DFT results

## Au4 Br1 N1 (space group No. 215)
r2SCAN+rVV10 results
K0: 76 GPa

## C1 Ti1 (space group No. 225), using the HfC cell parameters
MACE-MPA-0 (machine-learned potential) results
K0: 110 GPa
experiment: unstrained C1 Ti1 (cubic, Fm-3m): bulk modulus = 242 GPa (polycrystal, 293 K)

## Ga1 In1 Se1 Te1 (space group No. 160)
PBE+D3(BJ) results
K0: 27 GPa

## Ge1 Hf1 Se8 Si1 Zr1 (space group No. 82)
MACE-MPA-0 (machine-learned potential) results
K0: 61 GPa

## Co4 Mn2 Sb1 Si1 (space group No. 166)
PET-OMat-S (machine-learned potential) results
K0: 178 GPa

## Ba2 Hf1 O6 Zr1 (space group No. 123)
DFT (PBE) results
K0: 152 GPa

## trigonal Se (space group No. 154)
PET-OMat-S (machine-learned potential) results
K0: 8 GPa
experiment: bulk modulus = 9 GPa

## Mg1 Mo1 O6 Sr2 (space group No. 225)
MACE-MPA-0 (machine-learned potential) results
K0: 131 GPa

## alpha-quartz SiO2 (space group P3121)
MACE-MPA-0 (machine-learned potential) results
K0: 35 GPa
experiment: bulk modulus = 38 GPa (quartz, 300 K)

## Co3Ni5Si8 (space group Pm)
GFN1-xTB (tight binding) results
K0: 119 GPa

## Mg1 Mn1 Te2 (space group No. 156)
DFT (PBEsol) results
remark: not the ground state
K0: 41 GPa

## Hf1 Si4 W2 Zr1 (space group No. 6)
SevenNet-l3i5 (machine-learned potential) results
remark: doubtful: it relaxed to a cell whose proportions differ from the given one's by over 8%
K0: 200 GPa

## zincblende GaN
PBE+rVV10L results
K0: 176 GPa
experiment: GaN (wurtzite, P63mc): bulk modulus = 187 GPa (high-pressure X-ray diffraction)

## C1 N3 V1 Zr3 (space group No. 38)
MACE-MPA-0 (machine-learned potential) results
K0: 227 GPa

## Hf3 N4 Ti3 (space group No. 155)
PET-OMat-S (machine-learned potential) results
K0: 209 GPa

## Hf4S7Se (space group R3m)
PET-OMAD-S (machine-learned potential) results
K0: 44 GPa

## ZrW2TiSi4 (space group Pm)
MACE-MPA-0 (machine-learned potential) results
remark: doubtful: it relaxed to a cell whose proportions differ from the given one's by over 8%
K0: 161 GPa

## fcc Ir
DFT (PBEsol) results
K0: 390 GPa
experiment: bulk modulus = 355 GPa (fcc)

## Al3 Pd4 Sn1 (space group No. 146)
PET-MAD-S 1.6 (machine-learned potential) results
K0: 139 GPa

## ZrNbMn (space group Imma)
SevenNet-0 (machine-learned potential) results
remark: doubtful: it relaxed to a cell whose proportions differ from the given one's by over 8%
K0: 164 GPa

## α-Cr
PET-OMAD-S (machine-learned potential) results
K0: 247 GPa
experiment: bulk modulus = 160 GPa (bcc)

## cubic SrTiO3 (space group Pm-3m)
DFT (PBE) results
K0: 171 GPa
experiment: bulk modulus = 172.03 GPa (perovskite, cubic, 298 K, isothermal, from single-crystal elastic constants, ultrasonic pulse)

## CaWO3 (space group Pm-3m)
PET-OMAD-S (machine-learned potential) results
K0: 208 GPa

## Pd1 Se2 (space group No. 205), initial space group Pbca
rVV10 results
K0: 83 GPa

## B1 LaP
DFT (PBE) results
K0: 73 GPa
experiment: bulk modulus = 67 GPa

## Cd1 In4 O8 Zn1 (space group No. 216)
MACE-MPA-0+D3(BJ) (machine-learned potential) results
K0: 137 GPa

## Al7 As2 N2 P3 (space group No. 8)
SevenNet-0 (machine-learned potential) results
K0: 96 GPa

## Hf1 O8 Si1 Zr2 (space group No. 121)
PET-OMat-S (machine-learned potential) results
K0: 213 GPa

## Cu1 N1 Sr1 (space group No. 194)
r2SCAN meta-GGA results
K0: 95 GPa

## beta-Sn₃N₄
DFT (PBE) results
K0: 107 GPa
experiment: Sn3N4 (γ, spinel, Fd-3m): bulk modulus = 149 GPa (equation of state)

## Na2TiWO6 (space group R3)
PET-OMAD-S (machine-learned potential) results
K0: 117 GPa

## W (space group Im-3m)
r2SCAN meta-GGA results
K0: 320 GPa
experiment: bulk modulus = 323.2 GPa (bcc)